Crystal & Symmetry & Case & Theory & Remark & Result \\
\hline
GeTiTe3 & - & neutral Te vacancy in a sheet, 30-atom cell & DFT (r2SCAN) & - & density of states within about 0.4 eV of the Fermi level 0.278 states/eV per atom; spin polarisation near the Fermi level 74.36 %; net spin moment of the cell 5.995 μB; largest spin moment on one atom 1.042 μB \\
triclinic RhCo$_{3}$Ag$_{2}$ intermetallic & P1 & - & hybrid DFT (HSE06) & - & density of states within about 0.4 eV of the Fermi level 0.359 states/eV per atom; spin polarisation near the Fermi level -30.28 %; largest spin moment on one atom 2.258 μB \\
cubic zinc peroxide & - & (001) surface plane, 9.8 Å thick layer & DFT (r2SCAN) & - & ionization potential 5.46 eV \\
tetragonal Ti$_{2}$Ni intermetallic & I4/mmm & (001) surface plane, 14.4 Å thick layer & DFT (PBEsol) & - & work function 3.91 eV \\
ZrAuCu intermetallic & - & (100)-oriented film, ~8 Å thick, outermost Au replaced by Ag & DFT (PBEsol) & - & work function 4.01 eV \\
rhombohedral barium lanthanum tantalum oxide (Ba$_{2}$LaTaO$_{6}$) & R-3 & Sr$_{Ta}$, 1 out of 4 & hybrid DFT (HSE06) & - & calculated widest gap near the Fermi level 3.072 eV; net spin moment of the cell 3 μB; largest spin moment on one atom 0.410 μB \\
monoclinic La$_{2}$Sc$_{4}$As$_{2}$S & Cm & - & r2SCAN+rVV10 & - & density of states within about 0.4 eV of the Fermi level 0.893 states/eV per atom; energy of mixing from Sc6As2S and La6As2S in the C2/m structure 86.92 meV/atom \\
NiCo2Te4 & I41/amd & neutral Ni interstitial, 28-atom cell & r2SCAN+rVV10 & - & density of states within about 0.4 eV of the Fermi level 0.397 states/eV per atom \\
tetragonal barium aluminum germanide (Ba$_{2}$Al$_{7}$Ge) & P-4m2 & Sn$_{Al}$ (site 3 of 5), 1 out of 28 & DFT (r2SCAN) & - & substitution energy -0.16 eV \\
Y2CoNi4Ge3 & P-4m2 & As substituting for Ge (5-fold site), 1 in 9 & DFT (r2SCAN) & - & density of states within about 0.4 eV of the Fermi level 0.625 states/eV per atom; spin polarisation near the Fermi level -16.18 %; largest spin moment on one atom 1.985 μB \\
tetragonal cobalt nickel silicide (Co$_{3}$Ni$_{2}$Si$_{5}$) & P4/mmm & (110) surface plane, 5.9 Å thick layer & HISS & doubtful: it includes the strain energy of another functional's geometry & surface energy 0.90 J/m² \\
1T-calcium iodide & - & two-dimensional structure, 1 layer thick & r2SCAN+D3(BJ)-ATM & - & mean electron effective mass 0.64 electron masses \\
hexagonal TaW$_{3}$S$_{2}$Se$_{6}$ & P-6m2 & - & GFN1-xTB (tight binding) & - & density of states within about 0.4 eV of the Fermi level 0.263 states/eV per atom \\
yttrium orthoaluminate & - & (010)-oriented film, ca. 11 Å thick, in the ordered crystal's own setting, outermost O sites occupied by S & vdW-DF3-opt1 & - & calculated smallest direct gap 1.916 eV \\
monoclinic Sc$_{6}$PTe$_{3}$Se$_{2}$ & C2/m & Mo$_{Sc}$ (site 2 of 2), 1 out of 18 & DFT (r2SCAN) & - & lattice constant a 6.885 Å; lattice constant b 11.91 Å; lattice constant c 6.948 Å; change in volume per atom -0.824 % \\
trigonal W$_{2}$MoSiC$_{4}$ & P3m1 & - & SCAN+rVV10 & - & density of states within about 0.4 eV of the Fermi level 0.475 states/eV per atom \\
monoclinic copper gallium germanide (Cu$_{3}$Ga$_{8}$Ge$_{4}$) & C2 & - & PET-OMat-S (machine-learned potential) & - & transverse speed of sound in a polycrystal 1.736 km/s; elastic Debye temperature 223.1 K \\
TiIr8 & I4/mmm & (110) surface, 23.0 Å film & DFT (PBEsol) & - & calculated band gap 0.00 eV \\
monoclinic manganese iron aluminum boride (MnFe$_{3}$Al$_{2}$B$_{4}$) & Cm & - & SevenNet-l3i5 (machine-learned potential) & - & bulk modulus 205 GPa \\
orthorhombic Al5CuPtSr & Imm2 & (010) facet, film thickness 7.3 Å & DFT (PBEsol) & - & surface energy 1.34 J/m² \\
orthorhombic cobalt phosphoselenide & Pbca & - & DFT (PBEsol) & - & bulk modulus 154 GPa \\
SnGe4Si & Cm & (010) surface, 8.2 Å film, hydrogen-capped & DFT (r2SCAN) & - & electron affinity 3.28 eV \\
tetragonal Y$_{8}$Si$_{5}$As & I-4 & neutral Va$_{Y}$ (site 2 of 2), 28 atoms per supercell, pure elements as reference & PET-OMAD-S (machine-learned potential) & - & formation energy 3.29 eV \\
Sc2Si3 & Fdd2 & Ta substituting for Sc, 1 in 12 & hybrid DFT (HSE06) & - & density of states within about 0.4 eV of the Fermi level 0.291 states/eV per atom \\